Simulation summary

[r2SCAN meta-GGA] ordered Hf0.25Ti0.75Si [Pmmm, no. 47]: largest Si–ligand distance in the first coordination shell = 2.919 Å
[r2SCAN meta-GGA] Si5S6 [C2/m, no. 12], +0.8% uniaxial strain parallel to [100]: largest Si–ligand distance in the first coordination shell = 2.820 Å, mean ε_trans = 0.080 %
[r2SCAN meta-GGA] LaRuPbSi [P21/m, no. 11], -1% uniaxial strain parallel to [010]: largest Si–ligand distance in the first coordination shell = 2.703 Å, mean ε_trans = 0.302 %
[r2SCAN meta-GGA] In4SiO8 [C2/m, no. 12], at 4 GPa: largest Si–ligand distance in the first coordination shell = 1.696 Å, change in cell volume = -5.043 %
[r2SCAN meta-GGA] BaSiO3 [P212121, no. 19], -2.4% biaxial strain parallel to (100): largest Si–ligand distance in the first coordination shell = 1.671 Å, strain component in the direction normal to (100) = 1.521 %
[DFT (PBEsol)] W2MoGe2Si4 [Fmm2]: largest Si–ligand distance in the first coordination shell = 2.688 Å
[HSE06 hybrid DFT] Ca3SiO [Pnma]: largest Si–ligand distance in the first coordination shell = 3.572 Å
[DFT (PBEsol)] Ge6Si5C5 [Cm, no. 8], at 6 GPa: largest Si–ligand distance in the first coordination shell = 1.926 Å, change in cell volume = -5.007 %